Calculated properties

| compound | case | theory | remark | result |
|---|---|---|---|---|
| an O vacancy near the interface of amorphous Al2O3 on amorphous InGa3Zn2O8 | 0.7 Å into the amorphous Al2O3 from interface 1 | HISS | one site in one model; a metastable level in HSE06; the same calculation in HSE06 missed its lab check | (+1/0) charge transition level above the VBM of amorphous InGa$_3$Zn$_2$O$_8$ 3.44 eV |
| In_Hf near the a-HfO$_2$/a-InGa$_3$Zn$_2$O$_8$ interface | 2.2 Å from interface 2 in a-HfO$_2$, coordinated by 6 O | HSE06 | one site in one model; a metastable level; involves a charge at which the stack's own anions bond to each other; this method missed its lab check | (+1/0) charge transition level above the VBM of amorphous InGa$_3$Zn$_2$O$_8$ 1.37 eV; (+1/0) charge transition level below the CBM of amorphous InGa$_3$Zn$_2$O$_8$ 1.49 eV; (+1/0) charge transition level above the VBM of amorphous HfO$_2$ 1.29 eV; (+1/0) charge transition level below the CBM of amorphous HfO$_2$ 4.26 eV |